Simulation summary

Formula & Symmetry & System & Method & Remark & Result \\
\hline
cubic Ca-Au compound CaAu$_{5}$ & F$\bar{4}$3m & r2SCAN structure & r2SCAN + Boltzmann transport with a constant mean free path & this method missed its lab check & apparent carrier density 1/(e·abs(⟨R$_{H}$⟩)) at 295 K 5.16 ×10²² cm⁻³; Hall mobility μ$_{H}$ at 295 K per nanometer of mean free path 0.608 cm²/Vs \\
Ag & Fm-3m & - & RPBE on rescaled r2SCAN geometries & not checked against measurements & bulk Sharvin conductance per unit area in the [011] direction at 300 K 0.867 ×10¹⁵ S/m² \\
Ni & - & Pt-vacancy complex, in the lowest form on its migration path & DFT (PBEsol) & a rival form or path lies close; the same calculation in RPBE missed its lab check & P$_{min}$, lowest principal value of the elastic dipole tensor P$_{ij}$ (P > 0 for expansion) 0.6 eV; P$_{2}$, elastic dipole tensor eigenvalue with P$_{1}$ ≤ P$_{2}$ ≤ P$_{3}$ (positive for expansion) 2.6 eV; elastic dipole tensor, max. principal value (> 0 for expansion) 3.3 eV \\
gaseous CoO(CO)3 & - & - & ωB97M-V//ωB97X-D3(BJ) & the doublet is spin-contaminated, so the true gap may be twice this & energy of the doublet relative to the quartet 2.9 kJ/mol \\
the reaction Ti(NH2)F* → Ti(NH)F* + H* on N/Ti-terminated TiN(100) & - & - & harmonic transition-state theory on rev-vdW-DF2 & this method missed its lab check on barriers; the barrier may be too low, as DFT didn't follow the whole path & log10 of the forward rate coefficient in s⁻¹ at 200 °C 5.4; log10 of the forward rate coefficient in s⁻¹ at 300 °C 6.7; log10 of the forward rate coefficient in s⁻¹ at 400 °C 7.6; common logarithm of the rate constant of the back reaction in s⁻¹ per site, at 300 °C and unit coverages 11.5 \\
Cp adsorbed on Ir(111) & - & - & rev-vdW-DF2 & this method missed its lab check & E$_{form}$ using CH$_{4}$ gas and H$_{2}$ gas as references 3.66 eV \\
aqueous-phase reaction of HF and CH3COOH with the silicon cluster model Si(OH)$_{3}$-SiH$_{3}$ that breaks the Si–Si bond & - & 3 further explicit waters, etchant at 1 mol/L, its parts already together, associative path & r2SCAN-D4/SMD//B3LYP-D4 & this method missed its lab check; the change with temperature is unreliable & log₁₀(k$_{TST}$/s⁻¹) per bond (80 °C, [preassociated etchant] = 1 M) 1.4 \\
dried amorphous SiO2, with strained, exposed Si and 1.4 free OH per nm² & - & reaction PH3 → PH2* + H* (with the H going to the surface's O, opening one of the surface's Si-O bonds), 1.45 nm² cell & HSE06-D3(BJ)//r2SCAN+rVV10 & r2SCAN+rVV10 missed its lab check on barriers; one patch of a glass that a learned potential made; the slab has a lower form & activation barrier from the adsorbed state 1.00 eV; transition-state energy relative to the separated reactants 0.28 eV \\
Al–P pair (neutral atoms, isolated) & - & lowest electronic state found & scalar-relativistic r2SCAN & - & energy separation of the two lowest-lying electronic configurations found at an internuclear distance of 0.125 Å 0.86 eV; energy separation of the two lowest-lying electronic configurations found at an internuclear distance of 0.3 Å 0.58 eV; energy separation of the two lowest-lying electronic configurations found at an internuclear distance of 0.35 Å 0.91 eV; energy separation of the two lowest-lying electronic configurations found at an internuclear distance of 0.4 Å 0.01 eV; energy separation of the two lowest-lying electronic configurations found at an internuclear distance of 0.45 Å 0.27 eV; energy separation of the two lowest-lying electronic configurations found at an internuclear distance of 1.6 Å 0.97 eV \\
Ge(100)-(2×1), with one H on each dimer atom & - & etch step (*Ge)2(*GeH)GeF + HF(g) + HF(g) → (*Ge)2GeF2 + *GeH2 + HF(g) (HF breaking the Ge-Ge dimer bond, with a second HF as the proton's relay), 1.28 nm² cell & HSE06-D3(BJ)//r2SCAN+rVV10 with a ωB97M-V cluster correction & r2SCAN+rVV10 missed its lab check on barriers; a higher saddle may lie on the way & activation energy from the adsorbed state 1.79 eV; transition-state energy relative to the separated reactants 0.93 eV; reverse activation barrier with respect to the adsorbed final state 1.97 eV \\
orthorhombic TiSi$_{2}$ (titanium silicide) & Fddd & Li diffusing by the vacancy mechanism, on Si's site, paired with a vacancy of Si, axes a < b < c & PBEsol on r2SCAN geometries & not checked against measurements & impurity–vacancy binding energy (positive if attractive) 0.48 eV \\
amorphous InGaZnO4 (cooled at 270 K/ps) & - & H atom (of a hydroxyl; nearest O at 0.968 and 2.73 Å; its O has Ga at 1.93 Å (which has 4 O), Zn at 2.00 Å (4 O), Ga at 2.29 Å (5 O)) at interstitial H (charge +1; as a hydroxyl; nearest metals Ga at 2.5 Å, Zn at 2.5 Å, Ga at 2.7 Å, Ga at 3.4 Å and In at 3.4 Å) & r2SCAN meta-GGA & such values missed their lab check, which had only other elements; a learned potential made the glass & NQCC C_Q for ²H 0.296 MHz; η (EFG) 0.03 \\
gas-phase ion-pair formation e⁻ + YCl2(NHMe) → YCl(NHMe)⁺ + Cl⁻ + e⁻ & - & - & B2GP-PLYP-D3(BJ)//ωB97X-D3(BJ) & not checked against measurements & thermodynamic energy threshold E$_{thr}$ at 0 K 7.76 eV \\
AlSb & F-43m & Ge on Sb's site, with the pure elements as reservoirs & rev-vdW-DF2 with HSE06 band edges & not checked against measurements & defect formation enthalpy with the Fermi energy at midgap 0.31 eV; ground-state defect charge for E$_{F}$ − E$_{V}$ = E$_{g}$/2 -1 e \\
gas-phase HfO homolysis to Hf and O & - & - & CCSD(T)//ωB97X-D3(BJ) & not checked against measurements; includes a large, rough spin-orbit shift; an atom's spin-orbit lowering may be too small & bond cleavage energy at 0 K 8.44 eV \\
intermediate in the aqueous cleavage of the Si-C bond of Si(OH)3-CH2SiH3 (a cluster model of SiC or SiCO) by acid hydrolysis with H3O⁺ & - & 6 further explicit waters, etchant at 1 mol/L, direct path with no adduct; at this point: with the bond whole & B3LYP-D4/C-PCM & - & r(Si–C_leaving) 2.103 Å \\